DFT results

Mg3V2O8 (R-3m), Ti substituting for V, 1 in 4
functional: r²SCAN
net spin magnetisation per cell: 1 μ_B
largest on-site spin moment: 0.206 μ_B

NSbSr2Zn (#11), neutral V_Sb, 30-atom host supercell
functional: PBEsol
remark: doubtful: the moment doesn't fit the electron count, so bands are partly filled on this k-mesh
net spin magnetisation per cell: 0.750 μ_B
largest on-site spin moment: 0.015 μ_B

Li7O6Ta (#146), Si_Li (site 3 of 3), Si doping level: 3.57%
functional: r2SCAN+rVV10
net spin magnetisation per cell: 1 μ_B

Mg3S2Se (Cc), neutral Mg vacancy (site 2 of 3), 72-atom cell
functional: r2SCAN+D3(BJ)
net spin magnetisation per cell: 2 μ_B
largest on-site spin moment: 0.508 μ_B

Li2CuO2 (lithium cuprate) (#12), S_O, 1 of 12 replaced
functional: r2SCAN+D4
net spin magnetisation per cell: 6 μ_B
largest on-site spin moment: 0.643 μ_B

Bi2Sb2S3Te3, neutral Bi vacancy in a sheet, 20-atom cell
functional: optB86b-vdW
remark: doubtful
net spin magnetisation per cell: 0.220 μ_B
largest on-site spin moment: 0.017 μ_B

GeO8P2Pb (#15), neutral V_Ge, 48-atom host supercell
functional: r²SCAN
net spin magnetisation per cell: 2.061 μ_B
largest on-site spin moment: 0.618 μ_B

MgO8Sc4Zn (#160), In_Zn, 1 of 4 replaced
functional: PBEsol
net spin magnetisation per cell: 0.926 μ_B
largest on-site spin moment: 0.144 μ_B

CdBi2PbO6 (R3), F substituting for O (site 1 of 2), 1 in 24
functional: HISS
net spin magnetisation per cell: 1 μ_B
largest on-site spin moment: 0.191 μ_B

ZnAl2Se4 (I-42m), Sn substituting for Al, 1 in 10
functional: PBEsol
net spin magnetisation per cell: 0.939 μ_B
largest on-site spin moment: 0.162 μ_B

Cu2S3Si (#43), I_S (site 3 of 3), 1 of 12 replaced
functional: WC
net spin magnetisation per cell: 0.991 μ_B
largest on-site spin moment: 0.250 μ_B

BK2NaP2 (#12), Sr_K (6-fold site), 1 of 12 replaced
functional: LDA
remark: doubtful
net spin magnetisation per cell: 0.419 μ_B
largest on-site spin moment: 0.039 μ_B

FeHO2 (#1), Co_Fe (site 2 of 2), 1 of 16 replaced
functional: LDA+U
net spin magnetisation per cell: 1 μ_B
largest on-site spin moment: 4.080 μ_B

Sn2GeSi3N8 (R3m), neutral Sn vacancy (4-fold site), 28-atom cell
functional: GAM
remark: doubtful: the moment doesn't fit the electron count, so bands are partly filled on this k-mesh
net spin magnetisation per cell: 2.869 μ_B
largest on-site spin moment: 0.550 μ_B

MnRh6Sc (#47), neutral Sc_Mn, 32-atom host supercell
functional: HISS
net spin magnetisation per cell: 4.399 μ_B
largest on-site spin moment: 4.370 μ_B

B2Cu2O6Sr (#140), Al_B, 1 of 8 replaced
functional: r²SCAN
remark: not the ground state; doubtful: two programs disagree under PBEsol
net spin magnetisation per cell: 8 μ_B

Al2Cl8V (#15), neutral v_Al, 44-atom host supercell
functional: BEEF-vdW
net spin magnetisation per cell: 9 μ_B
largest on-site spin moment: 2.539 μ_B

zinc metagermanate ilmenite, Cu_Ge, 1 of 8 replaced
functional: r²SCAN
net spin magnetisation per cell: 1 μ_B
largest on-site spin moment: 0.600 μ_B

K4NaAt5 (R-3m), Se substituting for At (site 2 of 3), 1 in 15
functional: rMS-RPBEl
net spin magnetisation per cell: 1 μ_B
largest on-site spin moment: 0.505 μ_B

tavorite CoFLiO4S, Mn_Co (site 1 of 2), 1 of 4 replaced
functional: r2SCAN+rVV10
net spin magnetisation per cell: 14 μ_B
largest on-site spin moment: 4.351 μ_B

La2MgO6Ti (#12), N_O (5-fold site), 1 of 18 replaced
functional: r²SCAN
net spin magnetisation per cell: 1 μ_B
largest on-site spin moment: 0.660 μ_B

AlGaInN3 (#156), neutral V_Al, 24-atom host supercell
functional: LDA
remark: doubtful: the moment doesn't fit the electron count, so bands are partly filled on this k-mesh
net spin magnetisation per cell: 2.756 μ_B
largest on-site spin moment: 0.260 μ_B

ClTe2ThTl (#2), Se_Cl, 1 of 6 replaced
functional: B3PW91
remark: doubtful
net spin magnetisation per cell: 1 μ_B

Ca2Al2O5 (dicalcium aluminate) (#46), Sb_Ca, 1 of 8 replaced
functional: mTASK
net spin magnetisation per cell: 1 μ_B
largest on-site spin moment: 0.326 μ_B

B2MnO6Sr (#148), N_O, 1 of 24 replaced
functional: PBEsol
net spin magnetisation per cell: 11 μ_B
largest on-site spin moment: 2.549 μ_B

In5P2Sb3 (#8), Sn_In (site 3 of 5), 1 of 15 replaced
functional: r2SCAN+rVV10
remark: doubtful
net spin magnetisation per cell: 0.111 μ_B
largest on-site spin moment: 0.018 μ_B

Hf3O8V (#12), neutral H_i, 36-atom host supercell
functional: TASK
net spin magnetisation per cell: 4 μ_B
largest on-site spin moment: 1.858 μ_B

Ba2IP7 (#11), neutral V_P (site 5 of 5), 40-atom host supercell
functional: r2SCAN+D4
net spin magnetisation per cell: 1 μ_B
largest on-site spin moment: 0.330 μ_B

CdGaInO4 (#8), Ag_Cd, 1 of 4 replaced
functional: PBEsol
net spin magnetisation per cell: 0.938 μ_B
largest on-site spin moment: 0.395 μ_B

AlGa3NP3 (#156), neutral Ga_i, 32-atom host supercell
functional: PBEsol
remark: doubtful
net spin magnetisation per cell: 0.108 μ_B
largest on-site spin moment: 0.023 μ_B

NiAs-type barium monoxide, P_O, 1 of 24 replaced
functional: r2SCAN+rVV10
net spin magnetisation per cell: 1 μ_B
largest on-site spin moment: 0.621 μ_B

zinc-blende ZnSe (#216), Sn_Se, 1 of 16 replaced
functional: vdW-DF-cx
net spin magnetisation per cell: 2 μ_B
largest on-site spin moment: 0.830 μ_B